Calculated properties

crystal  space group  functional  ρ [g/cm^3]  cohesive energy [eV per atom]  DOS at the Fermi level [per eV per atom]
cubic SrPd  Fm-3m, #225  r²SCAN  5.51  3.37  0.041